Computed values

Compound  Space group  Functional  Result  lab value
hexagonal BaLiP  P-62m, no. 189  PBE+D3(BJ)  average electron effective mass 0.34 m_0  -
cubic TiO2  Fd-3m, no. 227  r²SCANh  calculated bandgap 4.66 eV  TiO2 (phase not stated): band gap = 3.04 eV